DFT-LDA predicts that HfRhBi (F-43m, No. 216) has an incompressibility of 150 GPa.

PET-OMat-S (machine-learned potential) gives TiAlN2 (I4_1/amd, No. 141) an incompressibility of 244 GPa.

PET-OMat-S (machine-learned potential) gives Pb4CdTe5 (Immm, No. 71) an incompressibility of 39 GPa.

GGA-PBEsol gives ZrIrSb (F-43m, No. 216) an incompressibility of 165 GPa.

GGA-PBEsol gives Li4Mg3ZnAs4 (P-43m, No. 215) an incompressibility of 51 GPa.

GGA-PBEsol gives Hf2MoAg (Fm-3m, No. 225) an incompressibility of 159 GPa.

HSE gives HfZrC (P3m1, No. 156) an incompressibility of 137 GPa.

PET-MAD-S 1.6 (machine-learned potential) gives CaAuAs (P-6m2, No. 187) an incompressibility of 58 GPa.

PET-OMAD-S (machine-learned potential) predicts that InAl5As3Bi3 (P3m1) has an incompressibility of 50 GPa.

PET-MAD-S 1.6 (machine-learned potential) gives BaY2ZnSe5 (I4/mcm, No. 140) an incompressibility of 59 GPa.

MACE-MPA-0+D3(BJ) (machine-learned potential) predicts that Mg2Zn3Se3S2 (Cm, No. 8) has an incompressibility of 62 GPa.

GGA-PBEsol gives Ba2InSi3 (Cm) an incompressibility of 38 GPa.

GGA-PBEsol gives In5PAs3Sb (R3m, No. 160) an incompressibility of 54 GPa.

HSE gives CsZn4P2As (P4/mmm, No. 123) an incompressibility of 38 GPa.

r2SCAN+rVV10 gives Ga4Ge4Te3S (Pm) an incompressibility of 33 GPa.

PET-OMAD-S (machine-learned potential) gives Ba2ZrTaO6 (Fm-3m, No. 225) an incompressibility of 172 GPa.

PET-MAD-S 1.6 (machine-learned potential) predicts that SrThF6 (R-3, No. 148) has an incompressibility of 32 GPa.

GGA-PBEsol gives In3Al5P6As2 (R3m, No. 160) an incompressibility of 75 GPa.

GGA-PBEsol predicts that Co3Al2Ge (Cmmm, No. 65) has an incompressibility of 196 GPa.

r²SCAN predicts that fluorite-type CoSi2 (Fm-3m) has an incompressibility of 200 GPa. As measured, CoSi2 (Fm-3m) has a bulk modulus of 158 GPa (298 K, 660 A film on Si(100), from fitted C11 and C12, Brillouin scattering).

GGA-PBEsol predicts that ScIn2AlN4 (Amm2, No. 38) has an incompressibility of 150 GPa.

r²SCAN predicts that Y6Al2O (Fm-3m, No. 225) has an incompressibility of 66 GPa.

PET-MAD-S 1.6+D3(BJ) (machine-learned potential) gives CsRbCaThSe4 (P2/m) an incompressibility of 37 GPa.

GGA-PBEsol gives Hf3Ge3N8 (R-3m, No. 166) an incompressibility of 213 GPa.